Simulation summary

* Si(100)-(2×1) surface with every surface dimer terminated by one Cl per atom, etch step (*Si)SiCl3 + Cl(g) → *Si• + SiCl4(g) (Cl• breaking the last Si-Si back bond; once the site has reacted with 2 Cl2), periodic surface cell, 1.18 nm² in area: r²SCAN+rVV10 (remark: this method missed its lab check on barriers; includes the strain of a crowded layer; its electronic state is in doubt; semilocal DFT tends to lower or remove radicals' barriers) activation energy of the reverse reaction, measured from the adsorbed products 4.87 eV
* β-Si$_3$N$_4$, complex formed by a N-site vacancy and a H interstitial defect, charge +1, spin 1/2, on the N site with 3 Si at a mean 1.73 Å, about Cs symmetry, nucleus: N with 3 Si at 1.70 to 1.73 Å, 4.67 Å from the atom with the most spin: HSE06 (remark: this charge is never the stable one) p-projected spin magnetization within the atom's PAW sphere 0.022 electrons
* CH$_3$CH(CH)OH(ads) → CH$_3$C(CH)OH(ads) + H(ads) on the Rh(111) surface: rev-vdW-DF2 (remark: this method missed its lab check) energy barrier for the surface reaction from the adsorbed initial state 0.46 eV
* pseudomorphic Nb overlayer on Ag(110), 2 ML: r²SCAN+rVV10 electron work function 3.78 eV, nearest-neighbour distance between first-layer atoms and substrate Ag atoms 2.95 Å, first-layer Bader charge per atom 0.43 e, top-layer spin magnetic moment per atom (Hirshfeld, absolute value) 0.40 μ_B, d-band center of the top layer relative to the Fermi level 0.67 eV
* monoclinic HfO2(001) between TaC(001) electrodes, O atom (bonded to 2 Hf at 1.92 to 1.96 Å with an angle of 110°; 2.4 Å into the monoclinic HfO2(001) from the electrode's outer plane) in a stack: LAK ΔSCF on r²SCAN geometries (remark: atoms' shifts narrowly missed their lab check; one small model of the interface; the oxide's binding energies are probably too high) O 1s XPS peak position in binding energy (E$_F$ = 0, calibrated to one measured peak) 530.69 eV
* wurtzite CdS (No. 186), Fe dopant on a Cd site, chemical potentials referenced to the elemental phases: rev-vdW-DF2 with HSE06 band edges (remark: not checked against measurements) formation energy for E$_F$ in the middle of the band gap 0.94 eV, stable charge state q at midgap E$_F$ 1 e
* antiparallel bilayer of PtS2 on H-MoTe2 with its upper layer shifted 7/12 of the cell's long diagonal from AbA AcB stacking, sites lettered from the bottom, anions in capitals, strained to a common lattice, AbA BaC is at 1/3: r²SCAN+rVV10 (remark: not checked against measurements) ΔE$_{tot}$ w.r.t. AbA BaC stacking 21.67 meV per unit cell, d$_{int}$ (distance between the layers' facing atomic planes) 3.329 Å, electrostatic potential difference (vacuum above minus vacuum below) -276.4 mV
* amorphous Ta$_2$O$_5$ surface bearing 4.7 OH groups per nm², reaction O-H* + Hf(NMe2)4 → O-Hf(NMe2)3* + HNMe2 (Hf(NMe2)4 = tetrakis(dimethylamido)hafnium) at a full inhibitor layer of trimethoxy(propyl)silane (bound by Si(nPr)(OMe)3 + H* → SiC5H13O2* + CH4O; 1.6 per nm²), surface cell area 1.27 nm², p = 10 Pa: transition-state theory on HSE06-D3(BJ)//r²SCAN+rVV10 (remark: not checked against measurements; one patch of a glass that a learned potential made; other bonds change too; the slab has a lower form; with estimated vibrations) base-10 logarithm of the per-site net rate in s⁻¹ at 150 °C, assuming no competing reactions 4.1, base-10 logarithm of the per-site net rate in s⁻¹ at 250 °C, assuming no competing reactions 4.0, base-10 logarithm of the per-site net rate in s⁻¹ at 350 °C, assuming no competing reactions 3.1
* adlayer of hfac on Ir(211), 1.82 nm² cell, hfac: hexafluoroacetylacetonate: rev-vdW-DF2 work function Φ at 0.5 nm⁻² 5.68 eV, mean net charge per adsorbate from Bader analysis, coverage 0.5 per nm² -0.77 e, work function Φ at 1.1 nm⁻² 5.82 eV, mean net charge per adsorbate from Bader analysis, coverage 1.1 per nm² -0.76 e, work function Φ at 1.6 nm⁻² 5.92 eV, mean net charge per adsorbate from Bader analysis, coverage 1.6 per nm² -0.72 e
* a free-standing (0001) film of 3 cation layers cut from wurtzite (P63mc) GaN, 2×2 cell, with 3 × (F⁻ added on the positive face and H⁺ added on the negative face) per 35 Å² cell: one-shot HSE06 on r²SCAN+rVV10 orbitals and geometries (remark: not checked against measurements; sensitive to the arrangement of H; the k-mesh can miss a band edge) ionization potential E$_{vac}$ − E$_{VBM}$ at the positively polarized surface 8.12 eV, ionisation energy at the polarisation's negative face 5.00 eV, electron affinity (positive polarization face) 4.79 eV, P− surface electron affinity 1.67 eV, computed energy gap (counting any surface states) 3.33 eV
* gas-phase ion-pair formation e⁻ + AlMe(SMe) → Al(SMe)⁺ + CH3⁻ + e⁻: PBE0-D3(BJ)//ωB97X-D3(BJ) (remark: not checked against measurements) 0 K thermochemical threshold energy 10.01 eV
* amorphous InGaZnO4, O atom (bonded to 1 In, 1 Ga and 2 Zn; 3.12 Å from the defect) at interstitial H (charge -1; as H on metal; nearest metals Zn at 1.6 Å, Zn at 1.8 Å, In at 2.7 Å, In at 2.7 Å and Zn at 3.2 Å): r2SCAN (remark: not checked against measurements; a learned potential made the glass; usually not the lowest form at this charge; includes a lasting rearrangement of the glass; without the cell's charged background, about 0.2 eV higher per unit of positive charge; with the core hole its sign may differ) initial-state O 1s core-level binding energy shift relative to the O average in the defect-free film -0.01 eV, change in the atom's initial-state O 1s binding energy on introducing the defect -0.04 eV